DFT results

DFT-HSE06 predicts that SrSiO3 in Pm-3m has a computed bandgap of 4.85 eV.
DFT-r2SCAN gives neutral V_O in BaSi2O5 in C2/c (O-rich growth conditions) an energy of formation of 5.43 eV.
DFT-r2SCAN predicts that Tl2PbBi in P4/mmm has a theoretical density of 11.00 g/cm³, an energy relative to competing phases of 58 meV atom⁻¹, an E_coh of 2.30 eV/atom and a density of states at the Fermi level of 0.51 per eV per atom.
DFT-r2SCAN predicts that Y2Ru2Al in Immm has a magnetic moment of 0.00 μB/atom.